Simulation summary

formula & case & method & remark & defect concentration giving ΔκL/κL,0 = −10% at room temperature [cm^-3] & defect concentration giving ΔκL/κL,0 = −50% at room temperature [cm^-3] \\
\hline
diamond-cubic Ge & sodium at a substitutional site (Na_Ge), q = -3, off-site relaxation to a geometry resembling Na_i + neighboring vacancy, w/o free-carrier scattering & PBEsol (partly with r2SCAN force constants) + T-matrix and Boltzmann transport & the same calculation in r2SCAN missed its lab check on dopants that give free carriers; from a small supercell, whose images affect the defect strongly; the host's gap nearly or wholly closes in this functional; rough, as an atom is too loosely held to be harmonic; sensitive to a small gap between the defect's levels & 3.3e+18 & 5.3e+19 \\